Calculated properties

crystal & space group & case & functional & energy cost of replacing a hole with a proton [eV] \\
\hline
monoclinic Na$_{3}$B$_{5}$O$_{8}$S & P2$_{1}$/c & H$_{i}$ center & derived from the study of a defect (r²SCAN, against HSE06's band edges), and from the study of self-trapping (r²SCAN, with the carrier's self-interaction removed) & 0.25 \\
triclinic CaZnSi$_{3}$O$_{8}$ & P$\bar{1}$ & H$_{i}$ center & derived from the study of a defect (r²SCAN, against HSE06's band edges), and from the study of self-trapping (r²SCAN, with the carrier's self-interaction removed) & -1.24 \\
orthorhombic Al$_{4}$SnO$_{7}$ & Pmn2$_{1}$ & H$_{i}$ center & derived from the study of a defect (r²SCAN, against HSE06's band edges), and from the study of self-trapping (r²SCAN, with the carrier's self-interaction removed) & -0.64 \\
monoclinic indium pyrosilicate & C2/m & H$_{i}$ center & derived from the study of a defect (r²SCAN, against HSE06's band edges), and from the study of self-trapping (r²SCAN, with the carrier's self-interaction removed) & -1.26 \\